Simulation summary

HSE06 gives an N vacancy with added F near the interface of Si3N4 on the polar faces of GaN (1.5 Å into the amorphous Si3N4 from interface 1, the Ga face, (0001), of GaN against Si3N4) (remark: one site in one model; a metastable level; the defect moves or rebonds away from this site; this method missed its lab check) an ε(+2/+1) − E$_{VBM}$, GaN of 2.07 eV and an ε(+1/0) − E$_{VBM}$, GaN of 1.01 eV.
TASK gives an O vacancy with added H near the interface of Al2O3 on GaN(0001) (1.1 Å into the amorphous Al2O3 from interface 2, the N face, (000-1), of GaN against Al2O3) (remark: one site in one model; the passivant doesn't stay bonded at the defect; the defect moves or rebonds away from this site; includes a wider rearrangement of the stack; its depth differs with its charge; the same calculation in HSE06 missed its lab check) an ε(+3/+1) − E$_{VBM}$, GaN of 1.67 eV.
r2SCAN predicts that a Ga vacancy near the HfO$_2$/GaN(0001) interface (6.1 Å into the GaN from interface 1 (Ga-face (0001) GaN against HfO$_2$), site bonded to 4 N) (remark: one site in one model; not converged with the cell's size; an unsure charge correction; the same calculation in HSE06 missed its lab check) has an ε(-1/-2) − E$_{VBM}$, GaN of 1.13 eV and an ε(-2/-3) − E$_{VBM}$, GaN of 1.17 eV.
HISS predicts that interstitial O near the interface of SiO2 on GaN(1-100) (0.7 Å into the amorphous SiO2 from interface 1, bonded to 2 Ga + 1 Si at charge +2, bonded to 1 Ga + 1 Si at charge -2) (remark: one site in one model; a metastable level in HSE06; the same calculation in HSE06 missed its lab check) has an ε(0/-1) − E$_{VBM}$, GaN of 3.56 eV and an ε(-1/-2) − E$_{VBM}$, GaN of 3.53 eV.